DFT results

beryllium oxide (BeO) [P4₂/mnm, tetragonal] / GGA-PBEsol / lattice constant a 4.608 Å / lattice constant c 2.687 Å; vs observed: a = 4.75, c = 2.74 Å (β)
La2W2O9 [P-1], Pr substituting for La (site 1 of 2), 1 in 4 / GGA-PBEsol / lattice constant a 6.957 Å / lattice constant b 7.214 Å / lattice constant c 7.342 Å / mean distance from the doped site to its 9 nearest neighbours 2.548 Å / change in volume per atom -0.493 %
HfTiSi2O8 [Pm], Er substituting for Hf, 1 in 4 / GGA-PBEsol / lattice constant a 4.413 Å / lattice constant b 2.896 Å / lattice constant c 9.060 Å / mean distance from the doped site to its 6 nearest neighbours 2.120 Å / change in volume per atom 0.688 %
spinel ZnV₂O₄ / GGA-PBEsol (remark: not the ground state) / lattice constant a 8.323 Å; vs observed: a = 8.409 Å (spinel, powder, XRD)
GaAl₅P₄As₂ [P3m1, trigonal], Ga-site Pb, sublattice concentration 1/4 / r²SCAN / lattice constant a 3.936 Å / lattice constant c 19.28 Å / mean distance from the doped site to its 4 nearest neighbours 2.644 Å / change in volume per atom 1.360 %
Rb₂LiCdF₆ (rubidium lithium cadmium fluoride) [Fm-3m, cubic], Li-site K, sublattice concentration 1/4 / r²SCAN / lattice constant a 8.623 Å / mean distance from the doped site to its 6 nearest neighbours 2.311 Å / change in volume per atom 8.338 %
Sc₃AlN₂ (scandium aluminum nitride) [P6₃/mmc, hexagonal], N-site P, sublattice concentration 1/16 / r²SCAN / lattice constant a 3.230 Å / lattice constant c 19.78 Å / mean distance from the doped site to its 6 nearest neighbours 2.407 Å / change in volume per atom 2.490 %
Y2Rh3PdGa4 [C222], La substituting for Y, 1 in 6 / GGA-PBEsol / lattice constant a 5.865 Å / lattice constant b 5.888 Å / lattice constant c 10.21 Å / mean distance from the doped site to its 16 nearest neighbours 3.268 Å / change in volume per atom 0.809 %
Ga4AlAs4Sb [R3m] / r²SCAN / lattice constant a 4.077 Å / lattice constant c 49.93 Å
IrCo₅Al₂ intermetallic [Amm2, orthorhombic], Ir-site Pt, sublattice concentration 1/4 / r²SCAN (remark: doubtful: the cells may differ in a second way, such as a distortion that only some of them made, so their differences needn't come from the stated change) / lattice constant a 4.202 Å / lattice constant b 5.068 Å / lattice constant c 9.050 Å / mean distance from the doped site to its 12 nearest neighbours 2.605 Å / change in volume per atom 0.987 %
Sc₅Pd₄Si₆ (scandium palladium silicide) [C2/m, monoclinic], Sc-site W (12-fold site), sublattice concentration 1/10 / r²SCAN / lattice constant a 13.63 Å / lattice constant b 9.501 Å / lattice constant c 3.942 Å / mean distance from the doped site to its 12 nearest neighbours 2.847 Å / change in volume per atom -1.899 %
LaAgSeTe [P2₁/c, monoclinic], Ag-site Co, dopant: Co, 12.5% / HSE / lattice constant a 6.832 Å / lattice constant b 7.995 Å / lattice constant c 7.862 Å / mean distance from the doped site to its 5 nearest neighbours 2.699 Å / change in volume per atom -0.684 %
uranium monosilicide (USi) [Pnma, orthorhombic] / GGA-PBEsol / lattice constant a 8.650 Å / lattice constant b 3.479 Å / lattice constant c 4.891 Å / density 12.01 g/cm³ / mean distance to the nearest neighbour 2.627 Å / shortest distance between two atoms 2.394 Å; vs observed: density 10.4 g/cm³ (ζ, orthorhombic)
Ru3CuAl8 [C2/m] / r²SCAN / lattice constant a 9.962 Å / lattice constant b 8.352 Å / lattice constant c 4.443 Å / density 5.845 g/cm³ / mean distance to the nearest neighbour 2.573 Å / mean distance from Cu to its 14 nearest neighbours 2.803 Å
A-type yttrium oxide [P-3m1, trigonal], Y-site Ti, sublattice concentration 1/18 / r²SCAN / lattice constant a 3.640 Å / lattice constant c 5.856 Å / mean distance from the doped site to its 7 nearest neighbours 2.377 Å / change in volume per atom -0.684 %
CrZrCN [R3m], Hf substituting for Zr, 25% Hf / r²SCAN (remark: not the ground state) / lattice constant a 3.183 Å / lattice constant c 14.84 Å / mean distance from the doped site to its 6 nearest neighbours 2.247 Å / change in volume per atom -0.469 %
Cs2H2Hg3OI8 [P1] / r²SCAN / lattice constant a 7.556 Å / lattice constant b 7.836 Å / lattice constant c 11.69 Å
LiVOsPb [F-43m] / HSE / lattice constant a 6.256 Å / density 12.35 g/cm³ / mean distance to the nearest neighbour 2.709 Å / mean distance from Pb to its 8 nearest neighbours 2.709 Å
bismuth selenoiodide (BiSeI) [P2₁/m, monoclinic], Bi-site Sn, dopant: Sn, 25% / r2SCAN+D3(BJ) / lattice constant a 6.771 Å / lattice constant b 4.195 Å / lattice constant c 7.470 Å / mean distance from the doped site to its 3 nearest neighbours 2.772 Å / change in volume per atom -2.041 %
YPd₃S₄ (yttrium palladium sulfide) [Pm-3n, cubic], S-site P, sublattice concentration 1/16 / r²SCAN / lattice constant a 6.670 Å / mean distance from the doped site to its 3 nearest neighbours 2.330 Å / change in volume per atom -0.066 %
In₃GaSe₄ (indium gallium selenide) [R3m, rhombohedral], Se-site Br (site 3 of 4), sublattice concentration 1/16 / r2SCAN+D3(BJ) / lattice constant a 3.985 Å / lattice constant c 49.97 Å / mean distance from the doped site to its 3 nearest neighbours 2.749 Å / change in volume per atom 1.280 %
Ti₄GeN₃ [P6₃/mmc, hexagonal], N-site C (site 1 of 2), dopant: C, 16.7% / r²SCAN / lattice constant a 3.012 Å / lattice constant c 22.75 Å / mean distance from the doped site to its 6 nearest neighbours 2.137 Å / change in volume per atom 0.660 %
Mg₄IrZn intermetallic [I4/m, tetragonal], Ir-site Ag, sublattice concentration 1/10 / r²SCAN / lattice constant a 6.485 Å / lattice constant c 10.99 Å / mean distance from the doped site to its 10 nearest neighbours 2.785 Å / change in volume per atom 0.696 %
CoCuSn₂ intermetallic [P-6m2, hexagonal] / r²SCAN / lattice constant a 4.023 Å / lattice constant c 10.03 Å